{"compound": "Al(CH2CHCH2)(N(CH3)2) on Ni2Al3(10-11) terminated by aluminum", "method": "rev-vdW-DF2", "shortest bond from adsorbate Al to surface Al [Å]": 2.70, "shortest bond from adsorbate C to surface Al [Å]": 2.04, "shortest bond from adsorbate N to surface Al [Å]": 2.01, "longest C-C bond length within the adsorbate [Å]": 1.55, "Al-C bond length within the adsorbate [Å]": 1.97, "Al-N bond length within the adsorbate [Å]": 1.99}
{"compound": "additional Al adatom on Ru(0001) already carrying 13.8 Al atoms/nm²", "system": "1.02 nm² of surface per periodic cell", "method": "rev-vdW-DF2", "remark": "the surface itself rearranges", "shortest bond from adsorbate Al to surface Al [Å]": 2.59, "shortest bond from adsorbate Al to surface Ru [Å]": 2.60}
{"compound": "adsorbed Al(Me-amd)I2 on the aluminum-terminated (100) face of NiAl", "system": "Me-amd: N,N'-dimethylacetamidinate", "method": "rev-vdW-DF2", "remark": "a bond is so stretched that an adsorbate may be little more than its pieces", "shortest bond from adsorbate Al to surface Al [Å]": 2.44, "shortest bond from adsorbate N to surface Al [Å]": 2.03, "shortest bond from adsorbate C to surface Al [Å]": 2.07, "shortest bond from adsorbate I to surface Al [Å]": 2.70, "longest Al-N bond length within the adsorbate [Å]": 1.97, "longest C-N bond length within the adsorbate [Å]": 1.55}
{"compound": "Al(CH3O)(CH3)2/D0_23-ZrAl3(110) (Al-terminated)", "method": "rev-vdW-DF2", "remark": "some starts fell apart, so it may be short-lived", "shortest bond from adsorbate Al to surface Al [Å]": 2.67, "shortest bond from adsorbate Al to surface Zr [Å]": 2.97, "shortest bond from adsorbate C to surface Al [Å]": 2.16, "shortest bond from adsorbate O to surface Al [Å]": 1.87, "longest Al-C bond length within the adsorbate [Å]": 2.29, "Al-O bond length within the adsorbate [Å]": 1.87}
{"compound": "atomic Al adsorbed on Al-terminated Al3Ta(110) precovered with 17.2 Al per nm²", "system": "1.4 nm² cell", "method": "rev-vdW-DF2", "shortest bond from adsorbate Al to surface Al [Å]": 2.75}
{"compound": "AlH(CH3) adsorbed on the Al-terminated Al3Ti(110) surface precovered with 17.1 Al atoms/nm²", "system": "1.4 nm² of surface per periodic cell", "method": "rev-vdW-DF2", "shortest bond from adsorbate Al to surface Al [Å]": 2.77, "shortest bond from adsorbate H to surface Al [Å]": 1.79, "Al-C bond length within the adsorbate [Å]": 1.98, "C-H bond length within the adsorbate [Å]": 1.10, "Al-H bond length within the adsorbate [Å]": 1.74}
{"compound": "AlEt3/Al(111) (clean surface)", "system": "adsorbed without dissociation, 0.91/nm²", "method": "r2SCAN+rVV10", "shortest bond from adsorbate Al to surface Al [Å]": 3.01, "largest change in Al-C bond length on adsorption [Å]": 0.049}
{"compound": "Al(CH3)2 adsorbate on an Al3Sc(111) slab with Al/Sc termination and 3.0 preadsorbed C5H5 per nm²", "system": "2.03 nm² of surface per periodic cell", "method": "rev-vdW-DF2", "remark": "the surface itself rearranges; may include a further rebuilding of the surface", "shortest bond from adsorbate Al to surface Al [Å]": 2.73, "shortest bond from adsorbate Al to surface Sc [Å]": 2.77, "shortest bond from adsorbate C to surface Sc [Å]": 2.67, "longest Al-C bond length within the adsorbate [Å]": 2.03, "longest C-H bond length within the adsorbate [Å]": 1.11}